Calculated properties

* monoclinic copper germanium sulfide(010) surface (space group No. 9), a half layer of Cu2S2 termination above CuGeS2, from the bulk band edges: DFT (r2SCAN) ionization potential (IP) 5.14 eV
* Cu2CdSnTe3S (space group Cm), (11-1) surface, ending in half a plane of Cd over Te, from the bulk band edges: hybrid DFT (HSE06) ionization potential (IP) 4.67 eV
* scheelite scandium vanadate(101) surface, ScO termination above O, from the bulk band edges: hybrid DFT (HSE06) ionization potential (IP) 7.50 eV
* ZnBa2O3(001) surface (space group No. 15), O termination above Ba, from the bulk band edges: hybrid DFT (HSE06) ionization potential (IP) 5.09 eV
* Ag2VO2(AsO4) (space group P-1), (001) surface, ending in half a plane of O over Ag, from the bulk band edges: DFT (r2SCAN) ionization potential (IP) 6.77 eV
* BiAuCaSr(331) surface (space group No. 216), a half layer of Au termination above Sr, from the bulk band edges: r2SCAN+rVV10 ionization potential (IP) 3.10 eV
* Na3SbO3(310) surface (space group No. 217), Na (out of NaO) termination above O (out of NaO), Sb, Na (out of NaSb), a half layer of Na2O2, O, Na (out of NaO), Na (out of NaO), O (out of NaO), O (out of NaO) and O, from the bulk band edges: hybrid DFT (HSE06) ionization potential (IP) 4.71 eV
* As2Se3 (arsenic triselenide) (space group No. 12), (100) surface, Se termination above As, from the bulk band edges: hybrid DFT (HSE06) ionization potential (IP) 5.40 eV
* ScBiO4(010) surface (space group No. 65), O termination above BiScO2, from the bulk band edges: DFT (r2SCAN) ionization potential (IP) 7.74 eV
* ordered Mg0.5Hg0.5O(001) surface (space group No. 15), O termination above MgHg, from the bulk band edges: hybrid DFT (HSE06) ionization potential (IP) 6.42 eV
* ordered Sc0.125Ga0.875N(001) surface (space group No. 8), Ga2N2 termination above Ga2N2 and ScGaN2, from the bulk band edges: hybrid DFT (HSE06) ionization potential (IP) 6.37 eV
* NiAg2SrF6(001) surface (space group No. 14), 2 F termination above SrNi, from the bulk band edges: hybrid DFT (HSE06) ionization potential (IP) 6.85 eV